Computed values

We ran scalar-relativistic MP2 on the isolated neutral Zr–Xe diatomic system (zero of energy at infinitely separated atoms, lowest electronic state obtained) (remark: not checked against measurements) and found that its interatomic potential energy U(r) at r = 2.4 Å is 1.759 eV, its interatomic potential energy U(r) at r = 2.6 Å is 0.858 eV, its interatomic potential energy U(r) at r = 2.8 Å is 0.456 eV, its interatomic potential energy U(r) at r = 3 Å is 0.274 eV and its interatomic potential energy U(r) at r = 3.25 Å is 0.167 eV.
When NH₂ on F/Ir(111) at an F precoverage of 13.6 atoms/nm² (lateral cell area: 1.03 nm²) is calculated with rev-vdW-DF2, the closest N(ads)–Ir(surf) contact is 2.07 Å and the intra-adsorbate N–H bond length is 1.04 Å.